Simulation summary

ordered Cs2AgP0.5As0.5 (Amm2, orthorhombic) by PET-MAD-S 1.6 (machine-learned potential) (remark: without LO-TO splitting) => highest Γ-point phonon frequency 278 cm^-1
ZnGa2SnN4 (Pm) by PET-MAD-S 1.6 (machine-learned potential) (remark: without LO-TO splitting) => highest Γ-point phonon frequency 711 cm^-1
Ba2 Ge1 O6 Zr1 (P4/mmm, tetragonal) by rigid-ion Morse (force field) (remark: without LO-TO splitting) => highest Γ-point phonon frequency 862 cm^-1
O4 Rb2 Te1 (I4/mmm, tetragonal) by PBEsol (remark: without LO-TO splitting) => highest Γ-point phonon frequency 708 cm^-1
Co3 Ir3 Ta1 W1 (Amm2, orthorhombic) by PET-OMat-S (machine-learned potential) (remark: without LO-TO splitting) => highest Γ-point phonon frequency 246 cm^-1
ordered Sc0.5Ga0.5N (R-3m, rhombohedral) by PBEsol (remark: without LO-TO splitting) => highest Γ-point phonon frequency 637 cm^-1
Ag1 Cl6 Cs2 Rh1 (Fm-3m, cubic) by PET-OMAD-S (machine-learned potential) (remark: without LO-TO splitting) => highest Γ-point phonon frequency 300 cm^-1
Al1 Ni2 Ti1 (P4/mmm, tetragonal) by PBEsol (remark: without LO-TO splitting) => highest Γ-point phonon frequency 361 cm^-1
Fe3 Hf2 Mn1 (R-3m, rhombohedral) by PET-OMat-S (machine-learned potential) (remark: without LO-TO splitting) => highest Γ-point phonon frequency 335 cm^-1
Pd4CoNi4 (I4/mmm) by SevenNet-0 (machine-learned potential) (remark: without LO-TO splitting) => highest Γ-point phonon frequency 223 cm^-1
Zr2Rh2GaAl (P-6m2) by HSE06 (remark: without LO-TO splitting) => highest Γ-point phonon frequency 319 cm^-1
Cd2 Cu1 O4 Sn1 (Imm2, orthorhombic) by MACE-MPA-0 (machine-learned potential) (remark: without LO-TO splitting) => highest Γ-point phonon frequency 478 cm^-1